Simulation summary

wurtzite AlN (P63mc), B on Al's site next to interstitial N; HSE06 hybrid DFT (remark: shallow levels aren't counted); highest stable charge 3 e